clean β-Si<sub>3</sub>N<sub>4</sub>(0001) surface, surface Si atom (bonded to 3 N, and to C of the adsorbate; 0.2 Å below the adsorbate-free surface's top heavy atom) beside intact adsorbed C2H4, adsorbate coverage of 0.67 per nm²; r2SCAN ΔSCF on r2SCAN+rVV10 geometries (remark: its lab check passed, but had no case like this; the surface is metastable, as it has a lower form); Si 2p3/2 binding energy (referenced to the vacuum level of the adsorbate-free surface, calibrated to one measured line): 105.98 eV; ΔE<sub>B</sub>(Si 2p3/2) relative to the substrate line: -0.83 eV; Si 2p3/2 initial-state shift vs. the substrate line: -0.86 eV; relaxation contribution to the Si 2p3/2 chemical shift with respect to the substrate peak: 0.03 eV
reduced-density amorphous InGaZnO<sub>4</sub> (ρ = 5.53 g cm⁻³), O atom (bonded to 1 Ga and 2 Zn; 3.01 Å from the defect) at an O vacancy holding one H (charge -1; as H on metal; the missing O was bonded to 1 Ga and 2 Zn; nearest metals Zn at 1.2 Å, Zn at 1.8 Å, Ga at 1.9 Å, Zn at 3.3 Å and Ga at 3.8 Å); LAK on r2SCAN geometries (remark: such values missed their lab check; a learned potential made the glass; it may ionize in a larger cell; metals trap two of the electrons, and in HSE06 such forms are almost never as stable as charge +1); C_Q(¹⁷O): 5.05 MHz
O vacancy in the vicinity of the a-SiO<sub>2</sub>/a-Hf<sub>0.5</sub>Zr<sub>0.5</sub>O<sub>2</sub> interface, 1.2 Å into the amorphous Hf0.5Zr0.5O2 from interface 1, total charge +2, reaction: H in the O vacancy + H on a nearby anion → the vacancy + H2; HSE06 (remark: one path at one site in one model; may include a change elsewhere in the stack; not checked against measurements); forward reaction barrier: 1.25 eV; activation energy for the reverse reaction, E<sub>a</sub>,r: 1.15 eV; ΔE = E<sub>final</sub> − E<sub>initial</sub>: 0.10 eV
clean Ru(0001), ordered monolayer of the phosphonic acid C12H27O3P (R-PO(OH)2 → RPO3H* + ½ H2, R = dodecyl), molecules packed at 3.17 per nm², 1 to a cell; rev-vdW-DF2; count of tail torsion angles in the gauche state: 0 per cell; mean number of adsorbate–substrate bonds: 3 per molecule; bond length ⟨r(O_mol–Ru_surf)⟩: 2.29 Å
anatase titanium(IV) oxide, complex of an Y substitutional on Ti and an Y substitutional on Ti, q = -1, S = 1/2, approximately C1 symmetry; HSE06; total spin population on the O atoms: 1.04 electrons; total spin population on the Ti atoms: -0.04 electrons; total spin population on the Y atoms: 0.00 electrons
Al/Ru-terminated RuAl(110) with adsorbed AlH<sub>2</sub>Cl; RPBE//rev-vdW-DF2 (remark: the same calculation in rev-vdW-DF2 missed its lab check); energy of adsorption (negative = exothermic): -3.28 eV; E<sub>form</sub> (ref. Al(s), HCl(g), H<sub>2</sub>(g)): -3.49 eV
rhombohedral lanthanum aluminium oxide [R-3c, rhombohedral], vacant La site, net magnetization 4 μB (q = +1), 3 μB (q = 0); HISS (remark: the spin is unsure; from an extrapolated curve; such values missed their lab check); ΔE<sub>rel</sub> at q = +1, initial geometry q = 0: 1.25 eV; dimensionless Huang–Rhys coupling constant S for the defect relaxing in charge state +1 from its charge 0 geometry: 37
diffusion of the pair of substitutional S and a vacancy on Ru sites along the coincidence interface of RuAl(110) with Si-terminated 3C-SiC(111), 13:20 surface unit cells, twist angle 16.1°, in-plane strain in SiC of 0.8% and -1.3%; RPBE (remark: the same calculation in r2SCAN missed its lab check; an idealized interface; the defect's lowest form includes an antisite, and might come apart); defect segregation energy with respect to bulk RuAl (negative = bound): -1.47 eV
(Nd, H) co-doped rutile TiO<sub>2</sub> (1 Ti-site Nd and 1 interstitial H in 16 f.u.), most stable configuration found, cell and ions fully relaxed, P1 symmetry, ideal rutile axes (a ≤ b); PBEsol (remark: not checked against measurements; the rutile cell is partly reconstructed; the rutile cell can't hold a distortion that may lower it); a-axis length: 4.595 Å; unit-cell edge length b: 4.672 Å; cell length c: 3.000 Å; formula unit volume V<sub>fu</sub>: 32.19 Å3; maximum lattice angle deviation from 90°: 1.0 °
vacant N site with F introduced at the defect near the boundary between Si<sub>2</sub>N<sub>2</sub>O and (001)-oriented Si, 0.2 Å on the silicon side of interface no. 1; HSE06 (remark: one site in one model); net spin moment of the cell at charge -2: 0.00 Bohr magnetons; closest-neighbor bond length of the F atom, to Si, charge state -2: 1.578 Å; IAO charge of the F atom, charge state -2: -0.53 e
reaction SiH<sub>2</sub>I<sub>2</sub>* → SiH<sub>2</sub>I* + I* on Si-terminated NiSi<sub>2</sub>(111) precovered with 5.2 CH<sub>2</sub>CHCH<sub>2</sub> per nm², A = 1.15 nm²; optB88-vdW//rev-vdW-DF2 (remark: not checked against measurements; the surface itself rearranges; the layer has a lower arrangement that the search missed; the search may have missed a lower arrangement of the layer); ΔE of reaction with adsorbates at infinite separation: -0.03 eV
hydroxylated monoclinic HfO2(-111), with 2.3 terminal OH and 2.3 bridging OH per nm², band of the antisymmetric Si-Cl stretch of Cl bonded to Hf and Si (mixed with the antisymmetric Hf-O stretch of O bonded to three Hf and Si; one mode per cell) at the reacting site after the step O-H* + Si2Cl6 → O-Si(SiCl3)Cl2* + HCl (SiCl3 = trichlorosilyl), 1.3 nm² cell; r2SCAN+rVV10 (remark: not checked against measurements; the product may have lower forms); IR intensity per cell with the field normal to the surface: 0.2 km/mol
gallium zinc oxide (amorphous, 1 Ga per 2 Zn), Ga atom (bonded to 5 O; 3.47 Å from the defect) at an O vacancy (charge +2; the missing O was bonded to 4 Zn; nearest metals Zn at 2.4 Å, Zn at 2.5 Å, Zn at 2.7 Å, Zn at 2.8 Å and Zn at 3.2 Å); LAK on r2SCAN geometries (remark: such values missed their lab check; a learned potential made the glass; the sign means little, as η is near 1); ⁷¹Ga NMR quadrupolar coupling parameter C_Q: 18.7 MHz
Zr-site Zn in amorphous Ru<sub>50</sub>Zr<sub>50</sub>, site average; RPBE on r2SCAN geometries (remark: the same calculation in r2SCAN missed its lab check; a learned potential made the glass; only 1 site gave a value; sites were chosen for an easy hop of the host's atom); difference in vacancy-mediated diffusion activation energy from Zr self-diffusion, taken as barrier difference less vacancy binding energy: -0.07 eV
thermal ALD of Co on Co(0001) from Co(CH2CHCH2)(CO)3, then HCHO, doses: 10 Pa for 2 s then 100 Pa for 10 s, with 5 s purges; a mean-field microkinetic model on RPBE//rev-vdW-DF2 (worse than guessing on published processes) (remark: this model missed its lab check; the model has no sink for the precursor's carbon, so any that stays limits growth; saturation is unsure, as dense layers rebuild the surface; self-limited growth); net Co gain per ALD cycle at a substrate temperature of 400 °C: 1.0 atoms/nm²
C on Hf's site near the interface of monoclinic HfO2(001) on amorphous SiO2, site 0.4 Å inside monoclinic HfO<sub>2</sub>, counted from interface 2, coordinated to 7 O; HSE06 (remark: one site in one model; a metastable level; includes a wider rearrangement of the stack; its depth differs with its charge; this method missed its lab check); CTL (-1/-2) relative to the m-HfO<sub>2</sub> VBM: 3.56 eV; (-1/-2) charge transition level below the CBM of monoclinic HfO<sub>2</sub>: 2.12 eV; ε(-1/-2) − E<sub>VBM</sub>, a-SiO<sub>2</sub>: 4.17 eV; (-1/-2) charge transition level below the CBM of amorphous SiO<sub>2</sub>: 3.30 eV